First-principles data

compound	symmetry	theory	average volume per atom [Å³/atom]
Pt2I3Br2Cl	P1	DFT (r2SCAN)	31.8